{"compound": "antiparallel bilayer of PtS2 with its upper layer shifted 1/6 of the cell's long diagonal from AbC CbA stacking", "system": "under a vertical pressure of 8 GPa, sites lettered from the bottom, anions in capitals, AbC AcB is at 1/3", "method": "r2SCAN+rVV10", "remark": "not checked against measurements", "relative energy (enthalpy) vs. AbC AcB stacking [meV per unit cell]": 293.63, "vdW gap d_vdW (atomic plane to atomic plane) [Å]": 2.739, "electrostatic potential of the top vacuum region relative to the bottom one [mV]": 49.7}